Calculated properties

At the LAK level, a Nb$_{Sn}$ center in NaCl-type tin selenide (25% Nb) shows a total magnetic moment per cell of 3.031 μB and a largest atomic spin magnetic moment of 2.189 μB.
According to rVV10, a Pt$_{Ga}$ center in beta-gallium selenide [P6$_{3}$/mmc] (1 in 16) (remark: doubtful: the moment doesn't fit the electron count, so bands are partly filled on this k-mesh) has a total magnetic moment per cell of 0.778 μB and a largest atomic spin magnetic moment of 0.262 μB.
At the DFT-PBEsol level, a neutral Zn vacancy (site 1 of 2) in MgZn3O4 [Cmcm] (32-atom cell) shows a total magnetic moment per cell of 1.97 μB and a largest atomic spin magnetic moment of 0.271 μB.
According to DFT-PBEsol, a neutral Al$_{Sb}$ center (site 2 of 2) in Al$_{5}$P$_{2}$Sb$_{3}$ [I-4m2] (50-atom cell) has a total magnetic moment per cell of 2 μB and a largest atomic spin magnetic moment of 0.311 μB.
At the PBEsol+SOC level, a neutral P vacancy (site 1 of 5) in B6P5As [Cm] (24-atom cell) shows a total magnetic moment per cell of 0.999 μB, a largest atomic spin magnetic moment of 0.299 μB and a highest atom-resolved orbital moment m$_{L}$ in absolute value of 0.000 μB.
According to hybrid DFT (HSE06), a neutral O$_{i}$ center in TaFePt$_{14}$ [P4/mmm] (32-atom cell) has a total magnetic moment per cell of 13.26 μB and a largest atomic spin magnetic moment of 3.819 μB.
At the DFT-PBEsol level, a P$_{O}$ center (next to 2 Pt and 1 Ti) in TiPtO$_{4}$ [I4$_{1}$md] (1 in 24) (remark: doubtful: the moment doesn't fit the electron count, so bands are partly filled on this k-mesh) shows a total magnetic moment per cell of 0.788 μB and a largest atomic spin magnetic moment of 0.237 μB.
According to PBEsol+U+D3(BJ), a neutral Vac$_{Sr}$ center in Sr$_{2}$CdO$_{3}$ [Immm] (30-atom cell) has a total magnetic moment per cell of 2 μB and a largest atomic spin magnetic moment of 0.245 μB.
At the DFT (LDA) level, an O$_{N}$ center in pyrite-type GeN$_{2}$ (1 in 16) shows a total magnetic moment per cell of 1 μB and a largest atomic spin magnetic moment of 0.642 μB.
According to DFT (r2SCAN), a neutral Vac$_{Al}$ center (site 7 of 8) in Al$_{8}$PAs$_{5}$Sb$_{2}$ [Pm] (64-atom cell) (remark: doubtful: the moment doesn't fit the electron count, so bands are partly filled on this k-mesh) has a total magnetic moment per cell of 2 μB and a largest atomic spin magnetic moment of 0.344 μB.
At the r²SCAN+D3(BJ)-ATM level, a Si$_{P}$ center in Na$_{3}$InP$_{2}$O$_{8}$ [C2/m] (1 in 8) shows a total magnetic moment per cell of 1 μB and a largest atomic spin magnetic moment of 0.583 μB.
At the DFT (LDA) level, a Sn$_{P}$ center in RbPS$_{3}$ [Immm] (1 in 8) (remark: doubtful) shows a total magnetic moment per cell of 0.242 μB and a largest atomic spin magnetic moment of 0.044 μB.
At the hybrid DFT (HSE06) level, a Rh$_{Ge}$ center in cristobalite-like germanium diselenide [I-42d] (1 in 10) shows a total magnetic moment per cell of 1 μB and a largest atomic spin magnetic moment of 0.473 μB.
According to hybrid DFT (HSE06), a Pb$_{Mn}$ center in AgCu$_{2}$MnSe$_{4}$ [I-42m] (1 in 4) has a total magnetic moment per cell of 5.071 μB and a largest atomic spin magnetic moment of 4.178 μB.
According to MGGAC, a Pd$_{In}$ center in thortveitite-type indium disilicate (1 in 6) has a total magnetic moment per cell of 1.006 μB and a largest atomic spin magnetic moment of 0.766 μB.
According to DFT (LDA), a neutral Vac$_{Cr}$ center in AuInCr$_{4}$S$_{8}$ [F-43m] (28-atom cell) has a total magnetic moment per cell of 17.96 μB and a largest atomic spin magnetic moment of 2.843 μB.
At the DFT-PBEsol level, C substituting for N in LiCa2NSe [P4/mmm] (1 in 8) shows a total magnetic moment per cell of 1 μB and a largest atomic spin magnetic moment of 0.458 μB.
According to DFT (LDA), a neutral Vac$_{Zn}$ center (site 2 of 4) in CdZnSSe [R3m] (48-atom cell) (remark: doubtful: the moment doesn't fit the electron count, so bands are partly filled on this k-mesh) has a total magnetic moment per cell of 0.758 μB and a largest atomic spin magnetic moment of 0.296 μB.
According to MGGAC, a neutral H$_{i}$ center in LuPb$_{2}$SbO$_{6}$ [C2/m] (30-atom cell) (remark: doubtful: the cell's symmetry or starting geometry may have kept it from a lower structure) has a total magnetic moment per cell of 1 μB and a largest atomic spin magnetic moment of 0.262 μB.
At the DFT (r2SCAN) level, a N$_{O}$ center (site 3 of 3) in KLaTi$_{2}$O$_{6}$ [P4/mmm] (1 in 24) shows a total magnetic moment per cell of 1.001 μB and a largest atomic spin magnetic moment of 0.524 μB.
At the DFT-PBEsol level, an Ag$_{Cd}$ center (next to 1 S and 3 Te) in MgCdSTe [R3m] (1 in 8) (remark: doubtful: the moment doesn't fit the electron count, so bands are partly filled on this k-mesh) shows a total magnetic moment per cell of 0.556 μB and a largest atomic spin magnetic moment of 0.090 μB.
According to r²SCAN+rVV10, a Co$_{Li}$ center in K$_{2}$LiSb [Cmcm] (1 in 8) has a total magnetic moment per cell of 2 μB and a largest atomic spin magnetic moment of 1.959 μB.
At the DFT (r2SCAN) level, Mg substituting for Ni in BaNiO3 [P63mc] (1 in 6) shows a total magnetic moment per cell of 2 μB and a largest atomic spin magnetic moment of 0.173 μB.
At the DFT (r2SCAN) level, a neutral Vac$_{P}$ center (site 4 of 4) in InAl$_{2}$P$_{3}$ [R3] (48-atom cell) shows a total magnetic moment per cell of 1 μB and a largest atomic spin magnetic moment of 0.082 μB.